Within HSE06 ΔSCF on HSE06+D3(BJ) geometries, an S atom (bonded to 3 Mo at 2.35 to 2.36 Å; 1.0 Å from the defect's centre; 1.6 Å into the monolayer MoS2 from the interface) at an S vacancy (charge 0; 1.5 Å into the monolayer MoS2 from the interface) in a stack of monolayer MoS2 capped with amorphous SiO2 (remark: atoms' shifts narrowly missed their lab check; one small model of the interface; includes a wider rearrangement of the stack; atoms move off their sites) is found to have a S 2p chemical shift relative to the same atom in the absence of the defect of -0.08 eV.
S on O's site next to Sc on Hf's site in monoclinic HfO2 (P21/c) (charge +3, on the O site with 3 Hf at 2.04 to 2.14 Å, atom: S with 2 O at 1.64 to 1.65 Å, 1 Sc at 2.48 Å and 4 Hf at 2.64 to 3.14 Å, part of the defect) was studied in PBEsol ΔSCF on r2SCAN geometries (remark: such values missed their lab check, which had only other elements), where its S 2p BE shift referenced to the sulfur-on-oxygen defect with charge 0 equals 5.21 eV.